Ga2PAs (100) (space group P-4m2), d_slab = 17.7 Å by PBEsol+D3 (remark: doubtful: it includes the strain energy of another functional's geometry) → surface energy 0.98 J/m²
Ni8CO (space group P4/mmm), neutral O vacancy, 40-atom cell by DFT (PBEsol) → density of states within about 0.4 eV of the Fermi level 1.309 states/eV per atom, spin polarisation near the Fermi level -45.19 %, net spin moment of the cell 10.88 μB, largest spin moment on one atom 0.679 μB
CdZnSeTe (space group P3m1), silver atom occupying a cadmium lattice site (next to 4 Te), sublattice concentration 1/8 by DFT (PBEsol) → lattice constant a 4.234 Å, lattice constant c 14.20 Å, mean distance from the doped site to its 4 nearest neighbours 2.688 Å, change in volume per atom -1.162 %
V2WC3 (10-10) (space group P-62c), d_slab = 4.3 Å by DFT (r2SCAN) → calculated band gap 0.00 eV
ZrTi4N5 (space group Immm) by MACE-MPA-0 (machine-learned potential) (remark: without LO-TO splitting) → highest zone-center phonon frequency 591 cm⁻¹
Mg2CdZnO4 (space group Cm) by DFT (PBE) → lattice constant a 12.26 Å, lattice constant b 3.367 Å, lattice constant c 5.864 Å
Sr, (311) film, about 8 Å thick, with Pb for the outermost Sr by DFT-LDA (remark: doubtful) → work function 2.89 eV
SrBe3O4 (space group P-62c) by HSE06@PBE → calculated widest gap near the Fermi level 5.639 eV, calculated gap between filled and empty levels 5.639 eV
tolbachite (copper(II) chloride) (space group C2/m) by LDA+U → net magnetic moment 0.33 μB per atom
Sn5C3 (space group P-43m), gallium atom occupying a tin lattice site (4-fold site), sublattice concentration 1/20 by optB86b-vdW (remark: doubtful) → density of states within about 0.4 eV of the Fermi level 0.311 states/eV per atom
Sc2GaN3 (110) (space group I4/mmm), d_slab = 4.4 Å by DFT (PBEsol) → mean distance to the nearest neighbour 2.107 Å, distance between the film's outermost nuclei 2.198 Å, shortest distance between two atoms 2.032 Å
BaPtSb (11-20) (space group P-6m2), d_slab = 9.1 Å by SevenNet-l3i5 (machine-learned potential) → surface energy 0.51 J/m²
wurtzite InSb (space group P63mc), (11-20) surface, 4.7 Å film by DFT-LDA → electron affinity 3.67 eV [expt.: InSb (cubic, F-43m): electron affinity = 4.59 eV]
Cu2AlGaO4 (11-20) (space group P-3m1), d_slab = 5.9 Å by PBE+D3(BJ) (remark: doubtful: it includes the strain energy of another functional's geometry) → surface energy 1.56 J/m²
L21 Co2FeGe (110), d_slab = 8.0 Å by DFT-LDA → density of states within about 0.2 eV of the Fermi level 0.676 states/eV per atom, spin polarisation near the Fermi level -25.20 %, largest spin moment on one atom 2.922 μB
face-centered cubic palladium (001), d_slab = 5.9 Å by DFT (r2SCAN) → surface energy 1.72 J/m² [expt.: Pd (fcc, Fm-3m): mean surface energy = 2.1 J/m²]
BiSb3Te6 (space group Cm), sheet, 1 layer by PBE+D3(BJ) → cleavage energy 0.46 J/m²
Fe4Ni (110) (space group I4/m), d_slab = 13.3 Å by MACE-MPA-0 (machine-learned potential) → surface energy 2.70 J/m²
palladium ditelluride (001) (space group Pa-3), d_slab = 13.1 Å by DFT (PBE) → work function 4.55 eV
W2Ag (space group P-3m1) by DFT-LDA (remark: doubtful: it includes the strain energy of another functional's geometry) → formation energy 0.56 eV per atom
Ga3As2Sb (010) (space group Imm2), d_slab = 18.5 Å by revTPSS → electron affinity 4.01 eV
Mg5ZnO6 (space group C2/m), copper atom occupying a magnesium lattice site (site 2 of 3), x_Cu = 20% by revTPSS → calculated widest gap near the Fermi level 1.368 eV, calculated gap between filled and empty levels 0.000 eV
Hf3Sb2S3 (space group P-62m), (10-10) surface, 12.5 Å film by PET-MAD-S 1.6 (machine-learned potential) → surface energy 1.24 J/m²
WAl12 (001) (space group Im-3), d_slab = 11.3 Å by PET-OMAD-S (machine-learned potential) → surface energy 1.29 J/m²